First-principles data

Q: What does rev-vdW-DF2 on r2SCAN+rVV10 geometries give for one H2 molecule in amorphous SiOCN with 11 at.% H (Si40O40N18C10H14 model) (at one cell's lowest site, centred 2.63 Å from the nearest atom of the undisturbed glass, closest contact H to H 2.58 Å) (remark: not checked against measurements; the glass is a bond-switching model)?
A: The solution energy (relative to the free gas, negative if bound) is -0.15 eV.

Q: What does DFT (r2SCAN) give for an extra Cu atom in amorphous MoN (relaxed from the largest voids, mean over sites) (remark: not checked against measurements; a learned potential made the glass)?
A: The formation energy in the Cu-rich limit (bulk Cu reference) is 0.94 eV.

Task: estimate the HSE06 on r2SCAN geometries result for molybdenum interstitial in amorphous SiO2 (charge 0, mean over cells' lowest sites) (remark: not checked against measurements; a learned potential made the glass).
Answer: formation energy with μ_Mo set to the energy of an isolated Mo atom -0.76 eV

Q: What does PBEsol on r2SCAN geometries give for W on Re's site in Re (P63/mmc) (remark: not checked against measurements)?
A: The W defect formation energy (reference: elemental bulk W) is 0.52 eV.

Task: estimate the DFT (r2SCAN) result for B trapped at a vacancy of C in TiC (Fm-3m) (B next to 6 Ti, including the vacancy's formation, B taken from α-rhombohedral B, removed C referred to the pure element) (remark: not checked against measurements).
Answer: E_sol (no ZPE) 1.33 eV

Q: What does PBEsol on r2SCAN geometries give for gold interstitial in amorphous Ta4N5 (relaxed from the largest voids, mean over sites) (remark: not checked against measurements; a learned potential made the glass; the glass settled further at some sites)?
A: The formation energy in the Au-rich limit (bulk Au reference) is 0.84 eV.

Task: estimate the RPBE on rescaled r2SCAN geometries result for the B_i defect in NiAl (Pm-3m, no. 221) (most stable site, B next to 2 Ni and 4 Al, B taken from B2H6 with release of H2) (remark: not checked against measurements).
Answer: E_sol (no ZPE) 2.75 eV and energy of solution corrected for zero-point vibrations using r2SCAN frequencies 2.45 eV

Task: estimate the DD-PBE0 on r2SCAN geometries result for an extra Mo atom in amorphous SiBCN with 8% H (charge +4, Fermi level at mid-gap, mean over cells' lowest sites) (remark: not checked against measurements; the glass is a bond-switching model; the guest binds to a flaw of the glass in some cells; the glass settled further in some cells; this method may prefer other sites).
Answer: formation energy with μ_Mo set to the energy of an isolated Mo atom -0.12 eV

Task: estimate the r2SCAN+rVV10 on r2SCAN geometries result for magnesium interstitial in amorphous GeO2 (charge 0, mean over cells' lowest sites) (remark: not checked against measurements; a learned potential made the glass).
Answer: formation energy in the Mg-rich limit (bulk Mg reference) -3.34 eV and formation energy with μ_Mg set to the energy of an isolated Mg atom -5.16 eV

Q: What does RPBE on r2SCAN geometries give for Al on Ir's site in IrO2 (P42/mnm) (rich limits set by the pure elements or spontaneous vacancies, ignoring other compounds) (remark: not checked against measurements)?
A: The dissolution energy of Al from bulk Al (Ir-rich) is -5.40 eV and the dissolution energy of Al from bulk Al (O-rich) is -7.22 eV.

Q: What does rev-vdW-DF2 on r2SCAN+rVV10 geometries give for one triplet O2 molecule in Si22C22O33H66 model of organosilicate glass (SiCOH) with a methyl-to-silicon ratio of 1 (at one cell's lowest site, centred 2.17 Å from the nearest atom of the undisturbed glass, closest contact O to H 2.57 Å) (remark: not checked against measurements; the glass is a bond-switching model; the search can miss sites where the gas takes an electron or reacts)?
A: The solution energy (relative to the free gas, negative if bound) is -0.18 eV.

Task: estimate the DFT (r2SCAN) result for an extra Mn atom in amorphous SiO2 (charge +3, Fermi level at mid-gap, mean over cells' lowest sites) (remark: not checked against measurements; a learned potential made the glass).
Answer: formation energy in the Mn-rich limit (bulk Mn reference) 6.61 eV and formation energy with μ_Mn set to the energy of an isolated Mn atom 3.39 eV

Task: estimate the DFT (r2SCAN) result for copper interstitial in amorphous TiSi2O6 (charge +2, Fermi level at mid-gap, mean over cells' lowest sites) (remark: not checked against measurements; a learned potential made the glass).
Answer: formation energy in the Cu-rich limit (bulk Cu reference) 1.39 eV and formation energy with μ_Cu set to the energy of an isolated Cu atom -2.51 eV

Task: estimate the PBEsol on rescaled r2SCAN geometries result for the H_i defect in Al3Sc (Pm-3m, no. 221) (most stable site, H taken from H2 gas) (remark: not checked against measurements).
Answer: E_sol (no ZPE) 0.53 eV and energy of solution corrected for zero-point vibrations using r2SCAN frequencies 0.58 eV

Task: estimate the r2SCAN+rVV10 result for one H2 molecule in densified amorphous SiO2 (at one cell's lowest site, centred 2.99 Å from the nearest atom of the undisturbed glass, closest contact H to O 2.69 Å) (remark: not checked against measurements; the glass is a bond-switching model).
Answer: solution energy (relative to the free gas, negative if bound) -0.15 eV and zero-point vibrational energy (ZPVE) correction to the solution energy 0.05 eV

Task: estimate the DFT (r2SCAN) result for the H_i defect in ZrB2 (P6/mmm, no. 191) (most stable site, H next to 1 B, H taken from H2 gas) (remark: not checked against measurements).
Answer: E_sol (no ZPE) 1.44 eV and solution energy E_sol including zero-point energy 1.57 eV

Q: What does optB86b-vdW on r2SCAN geometries give for the Cu_N defect in NbN (P-6m2, no. 187) (rich limits set by the pure elements or spontaneous vacancies, ignoring other compounds) (remark: not checked against measurements)?
A: The dissolution energy of Cu from bulk Cu (Nb-rich) is 5.46 eV and the dissolution energy of Cu from bulk Cu (N-rich) is 8.13 eV.

Task: estimate the RPBE on rescaled r2SCAN geometries result for the B–vacancy complex in Rh (Fm-3m, no. 225) (B next to 5 Rh, including the vacancy's formation, B taken from B2H6 with release of H2) (remark: not checked against measurements).
Answer: E_sol (no ZPE) 1.10 eV and energy of solution corrected for zero-point vibrations using r2SCAN frequencies 0.75 eV

Task: estimate the r2SCAN+rVV10 on r2SCAN geometries result for an extra lead atom in porous organosilicate glass (SiCOH) with a 2:3 methyl-to-Si ratio (charge +1, Fermi level at mid-gap, mean over cells' lowest sites) (remark: not checked against measurements; the glass is a bond-switching model).
Answer: formation energy in the Pb-rich limit (bulk Pb reference) 1.94 eV and formation energy with μ_Pb set to the energy of an isolated Pb atom -1.16 eV

Q: What does PBEsol on rescaled r2SCAN geometries give for interstitial O in Ni3Si (Pm-3m) (most stable site, O next to 1 Si and 3 Ni, O taken from O2 gas) (remark: not checked against measurements)?
A: The E_sol (no ZPE) is 1.07 eV and the energy of solution corrected for zero-point vibrations using r2SCAN frequencies is 1.14 eV.

Task: estimate the r2SCAN+rVV10 result for one CO2 molecule in organosilicate glass (SiCOH) with CH2 as a quarter of its bridges (modelled as Si32C16O48H32) (at one cell's lowest site, centred 3.02 Å from the nearest atom of the undisturbed glass, closest contact O to H 2.64 Å) (remark: not checked against measurements; the glass is a bond-switching model).
Answer: solution energy (relative to the free gas, negative if bound) -0.41 eV and zero-point vibrational energy (ZPVE) correction to the solution energy 0.02 eV

Q: What does HSE06 on r2SCAN geometries give for an extra Cu atom in amorphous Ta3N5 (charge +1, Fermi level at mid-gap, mean over cells' lowest sites) (remark: not checked against measurements; a learned potential made the glass)?
A: The formation energy with μ_Cu set to the energy of an isolated Cu atom is -3.75 eV.

Q: What does rev-vdW-DF2 on r2SCAN+rVV10 geometries give for one CH4 molecule in porous organosilicate glass (SiCOH) with a CH3:Si ratio of 2:3 (Si27C18O45H54 model) (at one cell's lowest site, centred 2.82 Å from the nearest atom of the undisturbed glass, closest contact H to H 2.53 Å) (remark: not checked against measurements; the glass is a bond-switching model)?
A: The solution energy (relative to the free gas, negative if bound) is -0.25 eV.

Q: What does PBEsol on r2SCAN geometries give for the Cu_Ta defect in Ta5N6 (P63/mcm, no. 193) (the lowest of the inequivalent sites) (remark: not checked against measurements)?
A: The dissolution energy of Cu with elemental bulk Cu and Ta as reference states is 2.29 eV.

Q: What does rev-vdW-DF2 on r2SCAN+rVV10 geometries give for one He atom in sp²-bonded a-BN (at one cell's lowest site, centred 3.14 Å from the nearest atom of the undisturbed glass, closest contact He to B 3.14 Å) (remark: not checked against measurements; the glass is a bond-switching model)?
A: The solution energy (relative to the free gas, negative if bound) is -0.06 eV.

Task: estimate the PBEsol on rescaled r2SCAN geometries result for one N atom captured by the Ru monovacancy in RuAl (Pm-3m, no. 221) (N next to 2 Al and 3 Ru, including the vacancy's formation, N taken from N2 gas, removed Ru referred to the pure element) (remark: not checked against measurements).
Answer: E_sol (no ZPE) 1.85 eV and energy of solution corrected for zero-point vibrations using r2SCAN frequencies 1.89 eV

Q: What does r2SCAN+rVV10 on r2SCAN geometries give for an extra Sn atom in fluorosilicate glass (SiOF) with 7% F (charge +2, Fermi level at mid-gap, mean over cells' lowest sites) (remark: not checked against measurements; the glass is a bond-switching model)?
A: The formation energy in the Sn-rich limit (bulk Sn reference) is 2.87 eV and the formation energy with μ_Sn set to the energy of an isolated Sn atom is -0.52 eV.

Task: estimate the DD-PBE0 on r2SCAN geometries result for an extra La atom in amorphous SiO2 (charge 0, mean over cells' lowest sites) (remark: not checked against measurements; a learned potential made the glass).
Answer: formation energy with μ_La set to the energy of an isolated La atom -3.40 eV

Task: estimate the r2SCAN+rVV10 on r2SCAN geometries result for an extra Ru atom in borosilicate glass with four B to 15 Si (charge 0, mean over cells' lowest sites) (remark: not checked against measurements; the glass is a bond-switching model).
Answer: formation energy in the Ru-rich limit (bulk Ru reference) 5.11 eV and formation energy with μ_Ru set to the energy of an isolated Ru atom -1.56 eV

Task: estimate the PBE0-D3(BJ) on r2SCAN+rVV10 geometries result for one He atom in hydrogenated amorphous carbon (a-C:H) with 36% H (modelled as C96H54) (at one cell's lowest site, centred 2.48 Å from the nearest atom of the undisturbed glass, closest contact He to H 2.50 Å) (remark: not checked against measurements; the glass is a bond-switching model).
Answer: solution energy (relative to the free gas, negative if bound) -0.02 eV

Q: What does DD-PBE0 on r2SCAN geometries give for an extra La atom in amorphous sp²-bonded BN (charge +1, Fermi level at mid-gap, mean over cells' lowest sites) (remark: not checked against measurements; the glass is a bond-switching model; the glass settled further in some cells)?
A: The formation energy with μ_La set to the energy of an isolated La atom is -7.17 eV.

Task: estimate the rev-vdW-DF2 on r2SCAN+rVV10 geometries result for one H2O molecule in Al2SiO5 with an amorphous structure (at one cell's lowest site, centred 2.09 Å from the nearest atom of the undisturbed glass, closest contact H to O 1.47 Å) (remark: not checked against measurements; a learned potential made the glass; bonds of the glass change; for the intact gas, which may also react with the glass).
Answer: solution energy (relative to the free gas, negative if bound) -0.84 eV